DFT results

| Formula | Theory | Remark | Rate per path of hopping on the terrace (25 °C) [s⁻¹] | Rate per path of hopping on the terrace (100 °C) [s⁻¹] | Rate per path of hopping on the terrace (250 °C) [s⁻¹] | Rate per path of hopping on the terrace (400 °C) [s⁻¹] |
|---|---|---|---|---|---|---|
| lone iridium adatom at a B step on Ir(111) whose edge has copper in every second site | transition-state theory on r2SCAN+rVV10 | this method missed its lab check on barriers; the adatom is metastable, as it's lower once it enters or rearranges the surface; the added element's arrangement is assumed | 98000 | 3e+06 | 1.5e+08 | 1.3e+09 |
| isolated W adatom at the B-type step (triangular microfacet) on Rh(111) | transition-state theory on PBEsol | the same calculation in r2SCAN+rVV10 missed its lab check on barriers; the adatom is metastable, as it's lower once it enters or rearranges the surface | 71000 | 2.4e+06 | 1.3e+08 | 1.2e+09 |